Calculated properties

compound  space group  system  theory  surface energy σ [J m⁻²]
monoclinic Pb5 S1 Se3 Te1 (010) surface  Cm, #8  6.5-Å-thick slab  GGA-PBEsol  0.50